First-principles data

Task: estimate the rev-vdW-DF2 result for the reaction Zr(MeCp)(CH3)* → Zr(MeCp)* + CH3* on Al-terminated D023-ZrAl3(110).
Answer: d_TS(Zr-C), breaking bond 3.54 Å, magnitude of the TS imaginary frequency with the slab atoms held fixed 79 cm⁻¹, net Bader charge of the adsorbate at the transition state -0.02 e and zero-point vibrational energy correction to the forward reaction barrier -0.02 eV